Within r2SCAN, the Li2RhPtGa4(10-10) surface in R-3m (5.0 Å thick film) is found to have a density of states within about 0.2 eV of the Fermi level of 0.379 states/eV per atom.

ZrPtSiGe in Pmn21 was studied in PBE, where its density of states within about 0.4 eV of the Fermi level equals 0.399 states/eV per atom and its energy of mixing from ZrPtSi2 and ZrPtGe2 in the Pmn21 structure equals 18.90 meV/atom.

When Si0.5Ge0.5 (alloy, amorphous) is measured, the optical gap is 1.45 eV (film, hydrogenated a-Si,Ge:H, about 50 at.% Ge, glow discharge, Tauc plot). Within PBE, wurtzite Si0.5Ge0.5 in P63mc is found to have a computed band gap of 0.37 eV.

Within LDA, the beta-Y2Si2O7(110) surface in C2/m (16.1 Å thick film) is found to have a computed band gap of 4.27 eV.

Within PBEsol, a neutral iron-site vacancy in FeNi in R-3m (32-atom cell, Ni-rich growth conditions) is found to have a formation energy of 1.93 eV.

Measurements on TiAl3 (I4/mmm) find a = 3.848 Å (tetragonal) and a density of 3.36 g/cm³. D022 TiAl3 in I4/mmm was studied in PBEsol, where its lattice constant a equals 3.818 Å, its lattice constant c equals 8.547 Å, its density equals 3.434 g/cm³, its mean distance to the nearest neighbour equals 2.700 Å and its shortest distance between two atoms equals 2.700 Å.

A neutral selenium-site vacancy in a sheet of GaSe (36-atom simulation cell) was studied in HSE06, where its computed widest gap near the Fermi level equals 1.416 eV and its computed gap between filled and empty levels equals 1.416 eV.

Within PBE, ordered Al0.5In1.5O3 in R3 is found to have a shear modulus (Hill average) of 72.31 GPa, a Young's modulus (Hill average) of 189.0 GPa, a highest zone-centre vibration of the computed cell of 607.0 cm⁻¹, an energy of mixing from In2O3 and Al2O3 in the R-3c structure of 44.32 meV/atom, a Poisson's ratio (Hill average) of 0.307 and a longitudinal speed of sound in a polycrystal of 6.328 km/s.